Calculated properties

compound	symmetry	case	method	remark	result
RuNi2Si	Fm-3m	on the lattice of RuNi2Ge	PBE	-	nearest-neighbor distance averaged over all atoms 2.532 angstrom; mean Si-site bond distance (CN = 8) 2.532 angstrom
ZrSiC2	R3m	+2.25% uniaxial strain along [0001], other dimensions held	r2SCAN	-	nearest-neighbor distance averaged over all atoms 1.994 angstrom; minimum first-shell distance around Zr 2.130 angstrom; d_max from Zr to its first coordination shell 2.303 angstrom
IrPtSi2	Pmc21	+3.6% shear strain between [010] and [100]	PBEsol	-	nearest-neighbor distance averaged over all atoms 2.396 angstrom; minimum first-shell distance around Si 2.382 angstrom; d_max from Si to its first coordination shell 2.876 angstrom
Mg2MnSe3	C2/m	+2% biaxial strain in the (100) plane, other dimensions held	PBEsol	-	nearest-neighbor distance averaged over all atoms 2.717 angstrom; minimum first-shell distance around Mn 2.702 angstrom; d_max from Mn to its first coordination shell 2.755 angstrom
Sr2CoMoO6	Fm-3m	at 2 GPa	PBEsol	-	nearest-neighbor distance averaged over all atoms 2.087 angstrom
AuIn2Sn2Sb	R3m	+2.4% biaxial strain in the (0001) plane, other dimensions held	r2SCAN	-	nearest-neighbor distance averaged over all atoms 2.896 angstrom; minimum first-shell distance around Sn 2.811 angstrom; d_max from Sn to its first coordination shell 3.569 angstrom
GaAl2As3	I-4m2	+2% uniaxial strain along [001], other dimensions held	PBEsol	-	nearest-neighbor distance averaged over all atoms 2.473 angstrom; minimum first-shell distance around Al 2.473 angstrom; d_max from Al to its first coordination shell 2.476 angstrom
MgMnBr4	-	freestanding sheet	PBEsol	-	nearest-neighbor distance averaged over all atoms 2.659 angstrom; thickness t measured between outermost atomic centres 3.008 angstrom; unit-cell parameter a 3.805 angstrom; b 6.587 angstrom; mean Mn-site bond distance (CN = 6) 2.658 angstrom
ordered W0.5Mo0.5N	P-6m2	+3.6% shear strain between [1-100] and [0001]	PBEsol	-	nearest-neighbor distance averaged over all atoms 2.130 angstrom; minimum first-shell distance around N 2.120 angstrom; d_max from N to its first coordination shell 2.222 angstrom
Zn2Sn2GeO8	C2/m	on the lattice of Cd2Sn2GeO8	r2SCAN	-	nearest-neighbor distance averaged over all atoms 1.996 angstrom; mean Zn-site bond distance (CN = 4) 2.035 angstrom
CdZn3O4	Pm	on the lattice of MgZn3O4	PBE	-	nearest-neighbor distance averaged over all atoms 1.967 angstrom; mean Cd-site bond distance (CN = 4) 2.146 angstrom
HfTi3O8	C2/m	+0.75% shear strain between [100] and [010]	PBEsol	-	nearest-neighbor distance averaged over all atoms 1.957 angstrom; minimum first-shell distance around Ti 1.935 angstrom; d_max from Ti to its first coordination shell 2.013 angstrom
Hf4Co7Ge6	Im-3m	+3% shear strain between [110] and [001]	PBEsol	-	nearest-neighbor distance averaged over all atoms 2.458 angstrom; minimum first-shell distance around Ge 2.372 angstrom; d_max from Ge to its first coordination shell 2.457 angstrom
ZrNbW2N4	Pmm2	-1.5% biaxial strain in the (001) plane, other dimensions held	r2SCAN	-	nearest-neighbor distance averaged over all atoms 2.159 angstrom; minimum first-shell distance around N 2.122 angstrom; d_max from N to its first coordination shell 2.260 angstrom
hcp Hf	-	-	PBEsol	doubtful	nearest-neighbor distance averaged over all atoms 3.091 angstrom; mean Hf-site bond distance (CN = 12) 3.124 angstrom
SrPbHf2O6	I-42m	on the lattice of SrPbTi2O6	PBEsol	-	nearest-neighbor distance averaged over all atoms 2.078 angstrom; mean Hf-site bond distance (CN = 6) 1.991 angstrom